Computed values

When trichloro(cyclopentadienyl)hafnium adsorbed on methyl-functionalized amorphous SiO₂ (model of SiOCH) with 2.8 Si-CH₃/nm² and 1.4 OH/nm² (A = 1.45 nm² per cell) is calculated with r²SCAN+rVV10 (remark: not checked against measurements; one patch of a glass that a learned potential made; the slab may have a lower form), the molecular adsorption energy (negative if bound) is -0.79 eV. We ran PBEsol ΔSCF on r²SCAN+rVV10 geometries on a surface O atom (bonded to O and 2 Ga; 2.4 Å below the adsorbate-free surface's top heavy atom; one of 2 alike) beside reacted XeF2 (split into Xe (on Zn) and 2 × F (on Ga)) on bare amorphous InGaZnO4 (coverage 0.86 per nm²) (remark: its lab check passed, but had no case like this; one small patch, and a learned potential made the glass; other products may be lower; less sure, as electrons probably drifted into a level that the hole pulls down) and found that its core-level O 1s binding energy (from the vacuum level of the adsorbate-free surface, calibrated to one measured line) is 538.28 eV and its core-level O 1s binding-energy shift (relative to the substrate's own line) is 2.19 eV.